Simulation summary

1. Zr2MoN3 in No. 164, constrained to the Ti2MoN3 lattice: DFT (PBE) near-Fermi-level density of states (DOS, window half-width ≈ 0.2 eV) 0.369 states/eV per atom
2. Hf3TaC4 in No. 221: DFT (PBEsol) ΔEf -0.97 eV/atom
3. rutile-type tungsten(IV) oxide: DFT (LDA) (remark: doubtful) near-Fermi-level density of states (DOS, window half-width ≈ 0.2 eV) 0.228 states/eV per atom
4. MoSn2S3Se3 in No. 156: LDA (VWN) (remark: doubtful) near-Fermi-level density of states (DOS, window half-width ≈ 0.2 eV) 0.213 states/eV per atom
5. GeSiO4 in No. 5: SevenNet-l3i5 (machine-learned potential) lowest Γ-point phonon frequency excluding acoustic modes (imaginary reported as negative) 35.30 1/cm
6. Ba2ZrTiO6 in P4/mmm: HSEsol calculated minimum direct band gap 3.778 eV
7. ZnIn2S4 (zinc thioindate) in No. 82: PBE+D3 incompressibility 41 GPa
8. TiNb3O8 in No. 71, -3% isotropic strain within the (001) plane: DFT (r2SCAN) near-Fermi-level density of states (DOS, window half-width ≈ 0.4 eV) 0.267 states/eV per atom, E_strain 42.39 meV per atom, half-trace of the in-plane stress tensor (compression negative) -20.89 GPa
9. Re3Mn3In2C2 in No. 115, -3% isotropic strain within the (001) plane: DFT (PBEsol) (remark: not the ground state) unit-cell parameter a 3.910 angstrom, unit cell dimension c 8.141 angstrom, density 13.04 g/cc, average nearest-neighbor distance 2.134 angstrom, minimum first-shell coordination distance d_min of Re 1.957 angstrom, largest Re–ligand distance in the first coordination shell 2.107 angstrom
10. MgRuAs2 in No. 160, constrained to the MgRuP2 lattice: DFT (PBE) near-Fermi-level density of states (DOS, window half-width ≈ 0.2 eV) 0.761 states/eV per atom, average band velocity magnitude at EF 3.897 10⁵ m/s
11. SnPbSTe in No. 31, -1% isotropic strain within the (010) plane: rev-vdW-DF2 E_strain 1.634 meV per atom, half-trace of the in-plane stress tensor (compression negative) -0.865 GPa
12. TaSi5Ge6 in P-4m2, at 2 GPa: GFN1-xTB (tight binding) atomic volume 22.3 Å^3/atom
13. gray antimony (Sb): DFT (PBEsol) melting point 755.7 K; vs measured: melting point 630.5 °C (International Temperature Scale of 1948)
14. Cu4CrMn3O8 in No. 166: PBE+U maximum atom-resolved spin moment 4.180 μB
15. SnZnO2 in No. 156, constrained to the HgZnO2 lattice: optB86b-vdW calculated minimum direct band gap 0.474 eV
16. TaNb4C5 in No. 187, constrained to the TaNb4N5 lattice: DFT (r2SCAN) near-Fermi-level density of states (DOS, window half-width ≈ 0.2 eV) 0.696 states/eV per atom
17. γ-phosphorus(V) nitride: DFT (LDA) calculated bandgap 2.56 eV; vs measured: P3N5 (amorphous): optical gap 5.1 eV (film, approximate value)
18. Pb3Sn3S5Se in No. 8: PET-OMat-S (machine-learned potential) atomic volume 26.7 Å^3/atom
19. HfSeO, isolated sheet, +1% in-plane biaxial strain: rVV10 calculated bandgap 1.32 eV
20. NiGe2 (nickel digermanide) in No. 64, -2% isotropic strain within the (001) plane: DFT (r2SCAN) calculated bandgap 0.00 eV
21. Ru5Co in P-3m1: DFT (PBEsol) ΔEf 0.05 eV/atom
22. PbSi2N4 in Cc: PET-OMAD-S (machine-learned potential) (remark: without LO-TO splitting) ω_max(Γ) 995 1/cm
23. Si3Ge3N8 in Pm, +4.5% shear strain between [100] and [010]: MACE-MPA-0+D3(BJ) (machine-learned potential) E_strain 5.303 meV per atom, shear stress σs 3.316 GPa
24. Si3C in No. 160, -3% [0001] uniaxial strain: Tersoff (force field) lowest Γ-point phonon frequency excluding acoustic modes (imaginary reported as negative) 225.8 1/cm
25. Hf2GeSiTe2 in No. 115, +3% isotropic strain within the (001) plane: DFT (r2SCAN) (remark: doubtful: it relaxed to a cell whose proportions differ from the given one's by over 8%) near-Fermi-level density of states (DOS, window half-width ≈ 0.2 eV) 0.171 states/eV per atom, E_strain 24.89 meV per atom, half-trace of the in-plane stress tensor (compression negative) 5.416 GPa
26. TiSi3O8 in No. 143: revPBE electron effective mass m* 4.35 m_e
27. cubic SrTiO3 in Pm-3m, -0.5% uniaxial strain along [001]: B3LYP calculated bandgap 3.58 eV; vs measured: unstrained SrTiO3 (Pm-3m): band gap 3.2 eV (298 K)
28. CsCNS in No. 62, applied [010]–[001] shear of +3.6%: PBEsol+D3(BJ) shear stress σs 0.085 GPa
29. NbSiC2 in P3m1: PET-OMat-S (machine-learned potential) incompressibility 186 GPa
30. Ga3B3N5Sb in No. 156: PET-OMat-S (machine-learned potential) (remark: doubtful: it includes the strain energy of another functional's geometry) ΔEf -0.32 eV/atom
31. Pd2Ni2SiGe3 in No. 6: DFT (PBE) ΔEf -0.39 eV/atom
32. GeHfO3 in I4/m, at 0.5 GPa: HSE06@PBE calculated minimum direct band gap 3.251 eV